{"formula": "cubic ScTaTi₄", "sg": "No. 216", "case": "on the lattice of ScTaV4", "xc": "PBEsol", "N(E) within ~0.2 eV of EF [states/eV per atom]": 2.230, "DOS spin polarization near EF [%]": -3.02, "largest atomic spin magnetic moment [μB]": 0.484}